1. (011)-twinned MnP-type NiSi with Si replaced by B at the twin boundary, solute coverage of 3.01 nm⁻²: r2SCAN meta-GGA nearest-neighbour B–Ni spacing (minimum) 2.06 angstrom, nearest-neighbour B–Si spacing (minimum) 2.41 angstrom, boron solute charge by Bader partitioning -0.19 e, expansion normal to the boundary relative to the clean boundary -0.19 angstrom